Computed values

RPBE run on Ru(0001) with adsorbed N2H4 and no other surface species or termination layer, molecular adsorbate, areal density 0.99 nm⁻² finished: shortest adsorbate–surface N–Ru distance = 2.25 angstrom